Simulation summary

Formula	Space group	Method	net magnetization [μB/atom]
Ce2CuO4	No. 139	optB88-vdW	0.20